Calculated properties

- monoclinic HfO2 (P21/c), complex formed by N on the O site and Ba on the Hf site (N(O)–Ba(Hf)), charge-state-specific ground-state geometry: HSE06 hybrid DFT (remark: not checked against measurements) algebraically smallest eigenvalue of Pij, the elastic dipole tensor, in the +3 charge state with EF at the valence-band edge (positive if the crystal expands) 14.9 eV, elastic dipole P_mid (intermediate eigenvalue, positive for outward expansion of the crystal), charge +3, EF = VBM 25.7 eV, most positive principal value of the elastic dipole tensor for charge state +3, Fermi level pinned at the VBM (positive for an expansive defect) 36.5 eV
- GaN, complex formed by a native N interstitial and Mn on the Ga site (N(i)–Mn(Ga)), charge-state-specific ground-state geometry: r2SCAN meta-GGA (remark: not checked against measurements) algebraically smallest eigenvalue of Pij, the elastic dipole tensor, in the -1 charge state with EF at the valence-band edge (positive if the crystal expands) 11.7 eV, elastic dipole P_mid (intermediate eigenvalue, positive for outward expansion of the crystal), charge -1, EF = VBM 13.6 eV, most positive principal value of the elastic dipole tensor for charge state -1, Fermi level pinned at the VBM (positive for an expansive defect) 15.5 eV
- theta-Al2O3 (C2/m), Be on Al's site next to a vacancy of Al, in the lowest form on its migration path: r2SCAN meta-GGA (remark: the pair may not be bound; a rival form or path lies close; not checked against measurements) algebraically smallest eigenvalue of Pij, the elastic dipole tensor, in the -4 charge state with EF at the valence-band edge (positive if the crystal expands) -19.9 eV, elastic dipole P_mid (intermediate eigenvalue, positive for outward expansion of the crystal), charge -4, EF = VBM -1.2 eV, most positive principal value of the elastic dipole tensor for charge state -4, Fermi level pinned at the VBM (positive for an expansive defect) 8.0 eV
- rhombohedral perovskite LaAlO3, interstitial Ru (Ru(i)), at the lowest point of the migration energy curve: HSE06 hybrid DFT (remark: rough, as the host's stress is far from linear; a rival form or path lies close; the supercell may bias an open shell's anisotropy; depends on the cell's size; not checked against measurements) algebraically smallest eigenvalue of Pij, the elastic dipole tensor, in the +1 charge state with EF at the valence-band edge (positive if the crystal expands) 19.1 eV, elastic dipole P_mid (intermediate eigenvalue, positive for outward expansion of the crystal), charge +1, EF = VBM 23.5 eV, most positive principal value of the elastic dipole tensor for charge state +1, Fermi level pinned at the VBM (positive for an expansive defect) 34.7 eV